When the reaction Si-O + CH3OH → Si-OCH3 + H-O of one molecule with one Si-O bond in p-OSG (SiCOH) with 2 CH3 per 3 Si (cell composition Si27C18O45H54) (at a typical Si–O–Si linkage of 150°, breaking bond 1.62 Å, target Si bonded to 3 O and 1 C, leaving O to 2 Si) is calculated with rev-vdW-DF2 on r²SCAN+rVV10 geometries (remark: not checked against measurements; the glass is a bond-switching model), the initial-state energy (molecule next to the bond) referenced to the free gas and the bare glass is -0.38 eV. When the reaction P=O + H2 → P(H)-OH of one molecule with one P=O bond in borophosphosilicate glass with three B and two P to 14 Si (modelled as Si28B6P4O75) (at one 1.45 Å bond picked as typical, with the attacked P bonded to O at 1.45, O at 1.57, O at 1.57 and O at 1.58 Å, and the double bond's O to 1 P) is calculated with PBE0-D3(BJ) on r²SCAN+rVV10 geometries (remark: not checked against measurements; the glass is a bond-switching model), the initial-state energy (molecule next to the bond) referenced to the free gas and the bare glass is -0.11 eV. We ran r²SCAN+rVV10 on the reaction Si-O + HCl → Si-Cl + H-O of one molecule with one Si-O bond in a-SiO2 with a low mass density (attack on the Si of an SiO4 unit at one 1.62 Å bond chosen for a low saddle point, leaving O shared by 2 Si with a bridging angle of 123°) (remark: not checked against measurements; the glass is a bond-switching model) and found that its initial-state energy (molecule next to the bond) referenced to the free gas and the bare glass is -0.34 eV. When the reaction C=C + HCl → C(Cl)-CH of one molecule with one C=C bond in amorphous hydrogenated carbon (a-C:H) containing 36 at.% hydrogen (C96H54 model) (at one 1.34 Å bond picked for a low transition state, with the attacked C bonded to 3 C, and the double bond's other C to 1 H and 2 C at angles of 110° and 126° to the bond) is calculated with r²SCAN+rVV10 (remark: not checked against measurements; the glass is a bond-switching model), the initial-state energy (molecule next to the bond) referenced to the free gas and the bare glass is -0.33 eV. We ran PBE0-D3(BJ) on r²SCAN+rVV10 geometries on the reaction Si-H + HCl → Si-Cl + H2 of one molecule with one Si-H bond in SiN:H (Si-rich, amorphous, H content 13 at.%, model Si52N56H16) (representative 1.48 Å bond, attacked Si with 1 H, 2 N and 1 Si neighbours, leaving H with 1 Si neighbours) (remark: not checked against measurements; the glass is a bond-switching model) and found that its initial-state energy (molecule next to the bond) referenced to the free gas and the bare glass is 0.31 eV. We ran PBE0-D3(BJ) on r²SCAN+rVV10 geometries on the reaction Si-O + HBr → Si-Br + H-O of one molecule with one Si-O bond in HfSiO4 (amorphous) (for one 1.61 Å Si–O bond chosen for a low-energy transition state, attacked Si bonded to 4 O, leaving O bonded to 1 Si and 1 Hf with a bond angle of 109°) (remark: not checked against measurements; a learned potential made the glass; other bonds change too; the search is unsure in glasses with a metal; the molecule is no longer intact at the start) and found that its initial-state energy (molecule next to the bond) referenced to the free gas and the bare glass is -0.30 eV. We ran PBE0-D3(BJ) on r²SCAN+rVV10 geometries on the reaction Si-Si + HBr → Si-Br + H-Si of one molecule with one Si-Si bond in amorphous SiOₓ with x = 1.75 (modelled as Si40O70) (at one 2.37 Å bond picked for a low transition state, with the attacked Si bonded to 3 O and 1 Si, and the leaving Si to 3 O and 1 Si at angles of 107°, 110° and 112° to the bond) (remark: not checked against measurements; the glass is a bond-switching model) and found that its initial-state energy (molecule next to the bond) referenced to the free gas and the bare glass is -0.19 eV. When the reaction Ge-Ge + H2S → Ge-SH + H-Ge of one molecule with one Ge-Ge bond in amorphous GeSe (at one 2.59 Å bond picked for a low transition state, with the attacked Ge bonded to 3 Se and 1 Ge, and the leaving Ge to 2 Se and 2 Ge at angles of 95°, 100° and 168° to the bond) is calculated with r²SCAN+rVV10 (remark: not checked against measurements; a learned potential made the glass), the initial-state energy (molecule next to the bond) referenced to the free gas and the bare glass is 0.09 eV. When the reaction Si-Si + H2S → Si-SH + H-Si of one molecule with one Si-Si bond in hydrogenated amorphous silicon carbide (SiC:H) with 42% H (modelled as Si40C44H60) (at one 2.39 Å bond picked as typical, with the attacked Si bonded to 1 H, 2 C and 1 Si, and the leaving Si to 2 C and 2 Si at angles of 95°, 115° and 130° to the bond) is calculated with r²SCAN+rVV10 (remark: not checked against measurements; the glass is a bond-switching model), the initial-state energy (molecule next to the bond) referenced to the free gas and the bare glass is 0.33 eV. When the reaction Ge-S + NH3 → Ge-NH2 + H-S of one molecule with one Ge-S bond in GeS2 (amorphous) (attack on the Ge of an GeS3 unit at one 2.14 Å bond chosen for a low saddle point, leaving S shared by 2 Ge with a bridging angle of 100°) is calculated with PBE0-D3(BJ) on r²SCAN+rVV10 geometries (remark: not checked against measurements; a learned potential made the glass), the initial-state energy (molecule next to the bond) referenced to the free gas and the bare glass is -2.04 eV. We ran r²SCAN on r²SCAN+rVV10 geometries on the reaction La-O + NH3 → La-NH2 + H-O of one molecule with one La-O bond in La2Hf2O7 (amorphous) (one 2.41 Å target bond screened for a low TS and a low product, attacked La coordinated by 6 O, leaving O coordinated by 1 Hf and 2 La at 86° and 117° to the bond) (remark: not checked against measurements; a learned potential made the glass; other bonds change too; the search is unsure in glasses with a metal; the energy may include a settling of the glass) and found that its initial-state energy (molecule next to the bond) referenced to the free gas and the bare glass is 0.22 eV. We ran rev-vdW-DF2 on r²SCAN+rVV10 geometries on the reaction Si-C + H2S → Si-SH + H-C of one molecule with one Si-C bond in organosilicate glass (SiCOH) with CH2 as a quarter of its bridges (modelled as Si32C16O48H32) (at one 1.85 Å bond picked as typical, with the attacked Si bonded to 2 O and 2 C, and the leaving C to 2 H and 2 Si at angles of 110°, 110° and 111° to the bond) (remark: not checked against measurements; the glass is a bond-switching model) and found that its initial-state energy (molecule next to the bond) referenced to the free gas and the bare glass is -0.57 eV.